Computed values

PET-MAD (a learned potential) predicts that O migration along the Si⁰–Si²⁺–O path at the Si(001)/SiO$_2$ interface (model B, entry 39, Si–Si distance 2.33 Å, Si–O–Si angle 147°) has a final-state energy relative to the initial state of the hop of 5.59 eV and an activation barrier E$_a$ for the diffusion jump of 5.59 eV.
PET-MAD (a learned potential) predicts that B hopping along Si⁰-Si²⁺-O at a Si(001)/SiO2 interface, model B (entry 69: Si-Si 2.34 Å, Si-O-Si 168°) has a final-state energy relative to the initial state of the hop of -0.518 eV and an activation barrier E$_a$ for the diffusion jump of 2.06 eV.
HSE06 (VASP, on relaxed structures, arrangements: 3) gives Si hopping along Si⁰-Si³⁺-O at a Si(110)/SiO2 interface, model D (entry 18: Si-Si 2.36 Å, Si-O-Si 129°) a final-state energy relative to the initial state of the hop of 0.499 eV and an activation barrier E$_a$ for the diffusion jump of 1.59 eV.
r2SCAN (VASP, on a learned potential's structure) gives B hopping along Si²⁺-Si²⁺-CH2(for O) at a Si(110)/SiO2 interface, model A (entry 42: Si-Si 2.34 Å, Si-O-Si 145°) at -1.2% strain a final-state energy relative to the initial state of the hop of 0.0785 eV and an activation barrier E$_a$ for the diffusion jump of 0.32 eV.